Calculated properties

formula  system  theory  remark  transition level above valence band of amorphous InGaZnO4 (0/-2) [eV]
interstitial O near the interface of amorphous Al2O3 on amorphous InGaZnO4  5.0 Å into the amorphous Al2O3 from interface 2, bonded to 1 O at charge +2, bonded to 3 Al at charge -2  DFT-r2SCAN  one site in one model; the glass itself may hold the carrier; its depth differs with its charge; the same calculation in HSE06 missed its lab check  1.23